Computed values

## Bi2TeS2 (No. 160)
HSE06 with spin-orbit coupling results
uniaxial spin fraction at the CB edge (HSE06): 50 %
HSE06 spin-splitting energy ΔE at the CBM: 310 meV
Eg (HSE06+SOC): 0.22 eV
HSE06 share of the spin texture along one axis near the VBM: 50 %
VB-edge spin splitting Δv from HSE06: 145 meV
HSE06 Rashba coefficient αR at the CBM: 4.03 eV Å

## K3Pb3BiO6 (R3)
HSE06 with spin-orbit coupling results
uniaxial spin fraction at the CB edge (HSE06): 44 %
HSE06 spin-splitting energy ΔE at the CBM: 110 meV
Eg (HSE06+SOC): 2.02 eV
HSE06 share of the spin texture along one axis near the VBM: 63 %
VB-edge spin splitting Δv from HSE06: 3 meV
HSE06 Rashba coefficient αR at the CBM: 0.99 eV Å

## Pb3Ga4O6(PO4)2 (No. 150)
HSE06 with spin-orbit coupling results
uniaxial spin fraction at the CB edge (HSE06): 97 %
HSE06 spin-splitting energy ΔE at the CBM: 0.000 meV
Eg (HSE06+SOC): 4.35 eV
VB-edge spin splitting Δv from HSE06: 24 meV
HSE06 Rashba coefficient αR at the CBM: 0.06 eV Å
overall proportion of CBM spin polarization along one axis from HSE06: 97 %

## PbZnGeO4 (No. 9)
HSE06 with spin-orbit coupling results
uniaxial spin fraction at the CB edge (HSE06): 100 %
HSE06 spin-splitting energy ΔE at the CBM: 202 meV
Eg (HSE06+SOC): 4.51 eV
HSE06 share of the spin texture along one axis near the VBM: 67 %
VB-edge spin splitting Δv from HSE06: 14 meV
HSE06 Rashba coefficient αR at the CBM: 1.04 eV Å

## BaPH (R3m)
HSE06 with spin-orbit coupling results
uniaxial spin fraction at the CB edge (HSE06): 94 %
HSE06 spin-splitting energy ΔE at the CBM: 1 meV
Eg (HSE06+SOC): 1.45 eV
VB-edge spin splitting Δv from HSE06: 0.000 meV
HSE06 Rashba coefficient αR at the CBM: 0.10 eV Å
Rashba spin-orbit coupling parameter at the top of the valence band in HSE06: 0.00 eV Å